- 4H-SiC, O substituting for C neighboring P substituting for C, lowest-energy configuration for each charge state: r2SCAN (remark: the pair may not be bound; its two charges lie on unlike sites or axes; not checked against measurements) charge-state transition level (3+/1+) referenced to the VBM 0.87 eV, linear pressure coefficient of ε(+3/+1) − E_VBM 5 meV/GPa, d[EC − ε(+3/+1)]/dP -3 meV/GPa
- HfO2 in Pca21, Si on Hf's site next to interstitial H, in its lowest form at each charge: r2SCAN (remark: not checked against measurements) charge-state transition level (1+/1-) referenced to the VBM 2.82 eV, linear pressure coefficient of ε(+1/-1) − E_VBM 27 meV/GPa, d[EC − ε(+1/-1)]/dP -16 meV/GPa